DFT results

[r2SCAN-D4//ωB97X-D3(BJ)] fragmentation of an isolated RuCl(CO)4 molecule into RuCl(CO)3⁻ and CO upon electron attachment (remark: not checked against measurements): thermochemical threshold energy at 0 K = -1.70 eV
[B2GP-PLYP-D3(BJ)//ωB97X-D3(BJ)] dissociation of an isolated MoF3Cl2 molecule into MoF2Cl2 and F⁻ upon capture of a free electron (remark: not checked against measurements): thermochemical threshold energy at 0 K = 0.36 eV
[ωB97M-V//ωB97X-D3(BJ)] dissociation of an isolated ZnBrI molecule into ZnI and Br⁻ upon capture of a free electron (remark: not checked against measurements): thermochemical threshold energy at 0 K = 0.50 eV
[ωB97M-V//ωB97X-D3(BJ)] gas-phase dissociative ionization e⁻ + MoCl2(PMe3) → MoCl(PMe3) + Cl⁺ + 2 e⁻ (remark: not checked against measurements): thermochemical threshold energy at 0 K = 17.11 eV
[r2SCAN-D4//ωB97X-D3(BJ)] the gas-phase dissociative electron attachment e⁻ + ZnCpMe → ZnMe + Cp⁻ (remark: not checked against measurements): thermochemical threshold energy at 0 K = 1.24 eV
[PBE0-D3(BJ)//ωB97X-D3(BJ)] dissociative (e,2e) ionization of gas-phase W(C6H6)2 to C6H6⁺ and neutral W(C6H6) (remark: not checked against measurements; a ground state's spin is unsure): thermochemical threshold energy at 0 K = 13.14 eV
[ωB97M-V//ωB97X-D3(BJ)] the gas-phase ion-pair formation e⁻ + GeCl2(NH3) → GeCl2⁻ + NH3⁺ + e⁻ (remark: not checked against measurements): thermochemical threshold energy at 0 K = 9.54 eV
[CCSD(T)//ωB97X-D3(BJ)] gas-phase ion-pair formation e⁻ + nPrCHO → nPr⁺ (rearranged) + HCO⁻ + e⁻, parent molecule: butanal (remark: not checked against measurements): thermochemical threshold energy at 0 K = 10.50 eV
[r2SCAN-D4//ωB97X-D3(BJ)] gas-phase dissociative ionization e⁻ + Sn(allyl)Me3 → Sn(allyl)Me2⁺ + CH3 + 2 e⁻ (remark: not checked against measurements): thermochemical threshold energy at 0 K = 8.79 eV
[B2GP-PLYP-D3(BJ)//ωB97X-D3(BJ)] gas-phase DI process e⁻ + C2F5CH=CH2 → 2e⁻ + CH2CHCF2CF2⁺ + F, parent molecule: 3,3,4,4,4-pentafluoro-1-butene (remark: this method's mean absolute error is over its lab check's limit): thermochemical threshold energy at 0 K = 13.60 eV
[r2SCAN-D4//ωB97X-D3(BJ)] gas-phase dissociative ionization e⁻ + RuMe(CO) → Ru(CO)⁺ + CH3 + 2 e⁻ (remark: not checked against measurements): thermochemical threshold energy at 0 K = 10.06 eV
[B2GP-PLYP-D3(BJ)//ωB97X-D3(BJ)] gas-phase dissociative ionization e⁻ + TaCl3(NMe2) → TaCl3⁺ + NMe2 + 2 e⁻ (remark: not checked against measurements): thermochemical threshold energy at 0 K = 11.45 eV